Calculated properties

| formula | symmetry | case | method | remark | calculated bandgap [eV] |
|---|---|---|---|---|---|
| tetragonal Mn₄Fe₂GeSi | P-4m2 | -2.4% biaxial strain parallel to (001) | TM | doubtful | 0.00 |